Task: estimate the r2SCAN result for MgCd2ZnTe4 in I-4, #82.
Answer: shear modulus of elasticity 16 GPa and Young modulus 43 GPa

Q: What does r2SCAN give for Zr2CSb2 in P-3m1, #164?
A: The shear modulus of elasticity is 28 GPa and the Young modulus is 69 GPa.